Simulation summary

[HSE06 ΔSCF on r²SCAN+rVV10 geometries] pristine α-Al2O3(0001), surface Al atom (bonded to 3 O, and to Cl of the adsorbate; 0.5 Å above the adsorbate-free surface's top heavy atom) beside reacted Cl2 (split into Cl (on O) and Cl (on Al)), coverage = 0.73/nm2 (remark: its lab check passed, but had no case like this; its calibration, in a metal, may not carry over; other products may be lower): Al 2p3/2 binding energy (referenced to the vacuum level of the adsorbate-free surface, calibrated to one measured line) = 77.71 eV
[PBEsol ΔSCF on r²SCAN+rVV10 geometries] pristine NiAl(110), surface Al atom (bonded to 6 Ni and 2 Al, and to N of the adsorbate; 0.2 Å above the adsorbate-free surface's top heavy atom) beside intact adsorbed aniline, coverage = 1.08/nm2 (remark: its lab check passed, but had no case like this; its calibration, in a metal, may not carry over): aluminum 2p3/2 electron binding energy below the Fermi level after calibration against a single experimental peak = 72.76 eV
[PBEsol ΔSCF on r²SCAN+rVV10 geometries] AlN(0001) with a 3:4 ratio of adsorbed F to top-layer Al, surface Al atom (bonded to 3 N, and to Cl of the adsorbate; 1.8 Å below the adsorbate-free surface's top heavy atom) beside reacted AlCl3 (split into AlCl2 (on Al and F) and Cl (on Al)), coverage = 1.00/nm2 (remark: its lab check passed, but had no case like this; the slab has an unscreened polarization field; the slab's own field lowers the top's lines by roughly 0.55 eV against the substrate's; its calibration, in a metal, may not carry over; other products may be lower): Al 2p3/2 binding energy (referenced to the vacuum level of the adsorbate-free surface, calibrated to one measured line) = 80.19 eV